First-principles data

PBE+D3(BJ) gives Ti3Se2Te4 (P3m1) (+3% uniaxial strain along [11-20]) a lattice constant a of 3.631 Å, a lattice constant c of 18.61 Å, a density of 6.233 g/cm³, a mean distance to the nearest neighbour of 2.649 Å, a shortest distance from Te to its first shell of neighbours of 2.729 Å and a longest distance from Te to its first shell of neighbours of 2.789 Å.

DFT (PBE) gives Sr2TiPbO6 (Amm2) (at 12 GPa) a lattice constant a of 7.969 Å, a lattice constant b of 5.734 Å, a lattice constant c of 5.725 Å, a density of 6.682 g/cm³, a mean distance to the nearest neighbour of 2.064 Å and a shortest distance from Sr to its first shell of neighbours of 2.620 Å.